r2SCAN meta-GGA run on monoclinic LiGeTaO5 (P21/c) finished: m_e* = 1.40 m_0
r2SCAN meta-GGA run on cubic K2NaIrH6 (Fm-3m) finished: m_e* = 0.51 m_0
r2SCAN meta-GGA run on monoclinic Ba10CuZn4W5O30 (C2/m) finished: m_e* = 7.90 m_0
r2SCAN meta-GGA run on cubic Y4C3 (I-43d) finished: m_e* = 0.35 m_0
r2SCAN meta-GGA run on Sr2B2O5 (P21/c) finished: m_e* = 0.51 m_0
r2SCAN+rVV10 run on K2TlAsCl6 (R3) finished: m_e* = 0.87 m_0
r2SCAN meta-GGA run on LaNbRh2Bi2 (Pmn21) finished: m_e* = 0.62 m_0
r2SCAN meta-GGA run on cubic ordered In0.75Ga0.25P (P-43m) finished: m_e* = 0.10 m_0